Calculated properties

PBEsol+SOC run on ScGaAl, (001) slab, around 8 Å in thickness, indices relative to the ordered structure's axes, outermost Ga exchanged for Ge finished: electron work function = 3.30 eV
r2SCAN+SOC run on Nb₂W₂Mo₃ (100) surface (space group #12), 5.0 Å thick finished: electron work function = 4.01 eV
PBEsol run on Co₂Sb₃ (101̄1) surface (space group #167), 7.9 Å thick finished: electron work function = 4.60 eV
r2SCAN run on AuCu5, (10-10) film, about 12 Å thick ({11-20} on the underlying hexagonal axes), with Ni for the outermost Cu (remark: doubtful) finished: electron work function = 4.48 eV
HISS run on In₃Se₄ (space group #166), 2D slab, 2-layer-thick film (remark: doubtful) finished: electron work function = 5.17 eV
r2SCAN run on Ca₃PtGa₃Sn₂ (101̄0) surface (space group #189), 12.5 Å thick finished: electron work function = 3.31 eV
r2SCAN run on Fe₄B₃ (001) surface (space group #15), 3.7 Å thick (remark: doubtful) finished: electron work function = 4.61 eV
PBEsol run on LuNi (010) surface (space group #62), 6.0 Å thick finished: electron work function = 3.79 eV
HSE06 run on CaPdGa₂Ge (100) surface (space group #107), 6.2 Å thick finished: electron work function = 3.98 eV
BEEF-vdW run on CuBi (space group #51), 2D slab, 1 layer thick finished: electron work function = 3.98 eV
HSEsol run on Co₃Pt (100) surface (space group #139), 3.6 Å thick (remark: doubtful: the cells may be in different spin or electronic states, so their differences needn't come from the stated change) finished: electron work function = 4.70 eV
mBEEF run on Nb₂In₅, (100) slab, t ≈ 10 Å, outermost In atoms replaced with Ga finished: electron work function = 4.16 eV
r2SCAN run on CaRh₂GaGe (100) surface (space group #129), 4.1 Å thick finished: electron work function = 3.52 eV
LDA run on CoPtSe₄, 2D slab (remark: doubtful) finished: electron work function = 5.59 eV
PBEsol run on Bi5Sb7 (space group Cm), (010) surface, 19.9 Å film finished: electron work function = 4.26 eV
optB88-vdW run on Nb₂Te₃ (100) surface (space group #12), 12.4 Å thick finished: electron work function = 4.67 eV
LDA run on YScGa, (100) slab, around 8 Å in thickness, indices relative to the ordered structure's axes, outermost Ga exchanged for Al finished: electron work function = 4.15 eV
PBEsol run on RhSnTe (space group P21/c), (010) surface, 9.9 Å film finished: electron work function = 4.68 eV
r2SCAN run on ScVB₄, (112̄0) slab, t ≈ 8 Å, outermost Sc atoms replaced with Ti finished: electron work function = 5.10 eV
PBEsol run on LaRhP (110) surface (space group #109), 4.3 Å thick finished: electron work function = 2.99 eV
PBEsol run on NiPS (010) surface (space group #14), 10.9 Å thick finished: electron work function = 5.31 eV
PBEsol run on SrMgGa₄, (101̄0) slab, around 12 Å in thickness, indices relative to the ordered structure's axes, outermost Ga exchanged for In finished: electron work function = 4.10 eV
BLYP run on RhCo₃ (311) surface (space group #221), 6.5 Å thick finished: electron work function = 4.34 eV
PBEsol run on Ca3WN3 (space group P63/m), (0001) surface, 10.0 Å film finished: electron work function = 2.85 eV
r2SCAN+rVV10+SOC run on Ti2TaW2Mo4 (space group C2/m), (100) surface, 12.7 Å film finished: electron work function = 4.30 eV
HSE06 run on La5P4As, (001) film, about 11 Å thick ({110} on the underlying cubic axes), with Ce for the outermost La finished: electron work function = 3.57 eV
r2SCAN+SOC run on ZrCu3 (space group P63/mmc), (0001) surface, 8.4 Å film finished: electron work function = 4.28 eV
optB86b-vdW run on LaPtPdIn (101̄0) surface (space group #186), 12.0 Å thick finished: electron work function = 3.61 eV
optB88-vdW run on HfTaAu (100) surface (space group #129), 10.3 Å thick finished: electron work function = 4.13 eV
HSE06 run on L12 TaRh₃ (111) surface, 11.1 Å thick finished: electron work function = 4.82 eV
r2SCAN+rVV10 run on La₂NiAl₄Ge₂ (100) surface (space group #139), 8.5 Å thick finished: electron work function = 3.55 eV
PBEsol run on Ti₆RhCu (100) surface (space group #139), 4.3 Å thick finished: electron work function = 4.08 eV